Computed values

Crystal, Space group, Case, Method, Remark, Result
Pb2MgSnTe4, "P4mm, no. 99", -, TPSS, -, calculated smallest direct gap 0.420 eV
SrH2PbO2BrCl, Cm, +1% uniaxial strain along [100], r2SCAN, -, longest distance from Sr to its first shell of neighbours 2.559 Å; mean transverse strain -0.258 %
Ni3In2Sn, "R32, no. 155", -, BEEF-vdW, -, density of states within about 0.4 eV of the Fermi level 0.548 states/eV per atom
Li2Cu2TiS4, "I-42m, no. 121", -, HSE06, -, calculated band gap 2.75 eV
GaAl2P3, I-4m2, -1% biaxial strain in the (001) plane, MS-B86bl, -, volume 20.6 Å³/atom
MgHg2Te3, "P3m1, no. 156", -, M06, -, calculated band gap 1.17 eV
CsLiMgTe2, C2/m, -, MACE-MPA-0 (machine-learned potential), -, lowest optical phonon at the zone centre (negative if imaginary) 34.96 cm⁻¹
Ta2WSiC4, "P3m1, no. 156", "(0001) biaxial strain, ε = +0.8%", HSE06, without LO-TO splitting, highest zone-center phonon 741 cm-1